Simulation summary

## Hf4SSe6Te (space group Cm), neutral Te-on-Se antisite (site 4 of 6), 36-atom cell, from the pure elements
r2SCAN+D3(BJ)-ATM results
remark: doubtful: it includes the strain energy of another functional's geometry
ΔE<sub>f</sub>: 0.9 eV

## ordered ScPtGa<sub>1.5</sub>Al<sub>0.5</sub> (space group Cm), neutral Sc monovacancy (VSc) (next to 3 Al, 7 Ga and 3 Pt), 32-atom simulation cell, with respect to the elemental phases
HSE06 results
remark: doubtful: it includes the strain energy of another functional's geometry
ΔE<sub>f</sub>: 3.6 eV

## W<sub>9</sub>NiSi<sub>6</sub> (space group C2), neutral Si monovacancy (VSi) (next to 2 Si and 8 W), 32-atom simulation cell, with respect to the elemental phases
r2SCAN+rVV10 results
remark: doubtful: it includes the strain energy of another functional's geometry
ΔE<sub>f</sub>: 1.8 eV

## SrZnSbF (space group P4/nmm), neutral F monovacancy (VF), 32-atom simulation cell, with respect to the elemental phases
HSE06 results
remark: doubtful: it includes the strain energy of another functional's geometry
ΔE<sub>f</sub>: 6.4 eV

## Zr<sub>2</sub>NiAu<sub>3</sub>Al<sub>2</sub> (space group P3m1), neutral Zr monovacancy (VZr) (next to 6 Al, 7 Au and 1 Ni), 32-atom simulation cell, with respect to the elemental phases
r2SCAN-L results
remark: doubtful: it includes the strain energy of another functional's geometry
ΔE<sub>f</sub>: 2.4 eV

## Th<sub>3</sub>Pt<sub>4</sub> (space group R-3), neutral Pt monovacancy (VPt) (site 2 of 3), 28-atom host supercell, Th-rich regime
r2SCAN+D3(BJ) results
ΔE<sub>f</sub>: -0.4 eV

## rubidium tetracyanoborate (space group I4<sub>1</sub>/a), neutral C-on-B antisite (CB), 40-atom simulation cell, with respect to the elemental phases
HSE06 results
remark: doubtful: it includes the strain energy of another functional's geometry
ΔE<sub>f</sub>: 5.4 eV

## V<sub>4</sub>Cr (space group R-3m), neutral vanadium monovacancy (v<sub>V</sub>) (14-fold site), 35-atom host supercell, V-rich regime
r2SCAN+rVV10 results
ΔE<sub>f</sub>: 3.6 eV

## Zr<sub>3</sub>Nb<sub>4</sub>N<sub>7</sub> (space group Cm), neutral Zr monovacancy (VZr) (site 3 of 3), 42-atom simulation cell, with respect to the elemental phases
PBEsol results
ΔE<sub>f</sub>: 2.5 eV

## Sc4Ru3Ga (space group R-3m), neutral Sc vacancy (next to 1 Ga, 7 Ru and 6 Sc), 32-atom cell, from the pure elements
r2SCAN-L results
remark: doubtful: it includes the strain energy of another functional's geometry
ΔE<sub>f</sub>: 2.2 eV

## Mo<sub>2</sub>P<sub>3</sub> (space group P-6m2), neutral interstitial P (P<sub>i</sub>), 35-atom host supercell, P-rich regime
LDA results
remark: doubtful: it includes the strain energy of another functional's geometry
ΔE<sub>f</sub>: 3.9 eV

## CuAl<sub>7</sub> (space group P1), neutral Cu monovacancy (VCu), 32-atom host supercell, Cu-rich regime
HSE06 results
remark: doubtful: it includes the strain energy of another functional's geometry
ΔE<sub>f</sub>: 0.9 eV

## ZrTaV<sub>4</sub> (space group F-43m), neutral vanadium-on-Ta antisite, 24-atom simulation cell, with respect to the elemental phases
PBEsol results
ΔE<sub>f</sub>: 0.8 eV

## Al6P2AsSb3 (space group P3m1), neutral P vacancy (site 2 of 2), 48-atom cell, from the pure elements
optB88-vdW results
remark: doubtful: it includes the strain energy of another functional's geometry
ΔE<sub>f</sub>: 3.0 eV

## YAgS<sub>2</sub> (space group C2/m), neutral Ag monovacancy (VAg), 32-atom simulation cell, with respect to the elemental phases
PET-OMat-S (machine-learned potential) results
ΔE<sub>f</sub>: 0.5 eV

## HfCrAl<sub>4</sub> (space group Pmma), neutral N interstitial defect (N<sub>i</sub>), 24-atom simulation cell, with respect to the elemental phases
HSE06 results
remark: doubtful: it includes the strain energy of another functional's geometry
ΔE<sub>f</sub>: -0.8 eV

## TiPtAuCu (space group I-4m2), neutral Au vacancy, 32-atom cell, from the pure elements
PET-OMat-S (machine-learned potential) results
ΔE<sub>f</sub>: 1.3 eV

## Sn7Ge9 (space group Cm), neutral Ge vacancy (site 3 of 9), 48-atom cell, Sn-rich
MACE-MPA-0 (machine-learned potential) results
remark: doubtful: a label or description may not fit the structure that was computed
ΔE<sub>f</sub>: 0.1 eV

## Cs<sub>2</sub>Pb<sub>2</sub>STe<sub>2</sub> (space group C2/m), neutral Cs monovacancy (VCs), 28-atom simulation cell, with respect to the elemental phases
PET-OMat-S (machine-learned potential) results
ΔE<sub>f</sub>: 2.0 eV

## ordered AlP<sub>0.4</sub>Sb<sub>0.6</sub> (space group I-4m2), neutral Cu interstitial defect (Cu<sub>i</sub>), 50-atom simulation cell, with respect to the elemental phases
PBEsol+D3(BJ) results
remark: doubtful: it includes the strain energy of another functional's geometry
ΔE<sub>f</sub>: 1.6 eV

## Nb<sub>4</sub>Pt (space group Fmmm), neutral Pt-on-Nb antisite (PtNb) (next to 10 Nb and 4 Pt), 35-atom host supercell, Nb-rich regime
r2SCAN+SOC results
remark: doubtful: it includes the strain energy of another functional's geometry
ΔE<sub>f</sub>: 0.5 eV

## lithium monoarsenide (space group P2<sub>1</sub>/c), neutral H interstitial defect (H<sub>i</sub>), 32-atom host supercell, Li-rich regime
PET-OMat-S (machine-learned potential) results
ΔE<sub>f</sub>: 0.6 eV

## La<sub>4</sub>Te<sub>7</sub> (space group Cmm2), neutral Te monovacancy (VTe) (5-fold site), 33-atom host supercell, La-rich regime
PBEsol results
remark: doubtful: it relaxed to a cell whose proportions differ from the given one's by over 8%
ΔE<sub>f</sub>: 1.1 eV

## In<sub>2</sub>PBi (space group I-42d), neutral In monovacancy (VIn), 32-atom simulation cell, with respect to the elemental phases
LDA results
remark: doubtful: it includes the strain energy of another functional's geometry
ΔE<sub>f</sub>: 2.5 eV

## ordered YSc<sub>0.5</sub>Ga<sub>0.5</sub>N<sub>2</sub> (space group C2/m), neutral Ga-on-Y antisite (GaY), 32-atom simulation cell, with respect to the elemental phases
HSE06 results
remark: doubtful: it includes the strain energy of another functional's geometry
ΔE<sub>f</sub>: 3.3 eV

## KCu<sub>2</sub>TaSe<sub>4</sub> (space group Pm), neutral K monovacancy (VK), 32-atom simulation cell, with respect to the elemental phases
PBEsol results
ΔE<sub>f</sub>: 2.9 eV

## Co<sub>2</sub>Ga<sub>3</sub> (space group P-3m1), neutral interstitial Ga (Ga<sub>i</sub>), 30-atom host supercell, Ga-rich regime
SevenNet-0 (machine-learned potential) results
ΔE<sub>f</sub>: 0.6 eV

## potassium manganese chloride (space group I4/mcm), neutral Mn monovacancy (VMn), 30-atom simulation cell, with respect to the elemental phases
OFR2 results
remark: doubtful: it includes the strain energy of another functional's geometry
ΔE<sub>f</sub>: 2.1 eV

## CsHSe (space group P-1), neutral Cs monovacancy (VCs), 36-atom simulation cell, with respect to the elemental phases
PBEsol results
ΔE<sub>f</sub>: 3.5 eV

## ordered In<sub>0.2</sub>Ga<sub>0.8</sub>As<sub>0.2</sub>Sb<sub>0.8</sub> (space group Cm), neutral interstitial As (As<sub>i</sub>), 30-atom simulation cell, with respect to the elemental phases
HSE06 results
remark: doubtful: it includes the strain energy of another functional's geometry
ΔE<sub>f</sub>: 3.0 eV

## ordered Sn<sub>6</sub>Ge<sub>0.5</sub>Si<sub>0.5</sub>O<sub>8</sub> (space group P3m1), neutral Sn monovacancy (VSn) (site 3 of 4), 30-atom simulation cell, with respect to the elemental phases
mBEEF results
remark: doubtful: it includes the strain energy of another functional's geometry
ΔE<sub>f</sub>: 3.1 eV

## ScZn<sub>2</sub>BiO<sub>6</sub> (space group R3), neutral O monovacancy (VO) (site 2 of 2), 40-atom simulation cell, with respect to the elemental phases
SevenNet-l3i5 (machine-learned potential) results
ΔE<sub>f</sub>: 2.0 eV